First-principles data

crystal  symmetry  functional  result
orthorhombic Pd4CuTe  Cmcm  r²SCAN  electron occupation of the 5p subshell per tellurium atom 3.9; band center ε_5p − EF of occupied Te states -5.30 eV
trigonal LiThPt2Ga2  P-3m1  r²SCAN  electron occupation of the 6d subshell per thorium atom 2.6; band center ε_6d − EF of occupied Th states -2.90 eV; electron occupation of the 5f subshell per thorium atom 0.5; band center ε_5f − EF of occupied Th states -2.13 eV; electron occupation of the 5d subshell per platinum atom 8.9; band center ε_5d − EF of occupied Pt states -3.84 eV